| crystal | space group | case | theory | remark | result |
|---|---|---|---|---|---|
| Fe₇Ni₃ | C2/m | Co in an interstitial position | r²SCAN | with one Fe atom pushed out of its site | V(host + one Co atom) − V(host) 18.4 Å³ |
| Cu3SnP7 | P21/m | - | r2SCAN, without spin-orbit coupling, over all directions | - | CBM effective mass 0.32 m_e |
| Zr4CuAl | I422 | - | r²SCAN | - | K_0 109 GPa |
| Gd₂HgO₄ | C2/m | - | r2SCAN+rVV10 | - | density ρ 8.99 g/cm³; energy relative to competing phases -42 meV per atom; cohesive energy per atom 5.82 eV/atom |